DFT results

Task: estimate the vdW-DF-cx result for Be4 K1 Li2 Na1 P4 (#12) (remark: doubtful: it includes the strain energy of another functional's geometry).
Answer: mixing enthalpy with respect to P-3m1 NaLiBe2P2 and P-3m1 KLiBe2P2 10.62 meV/atom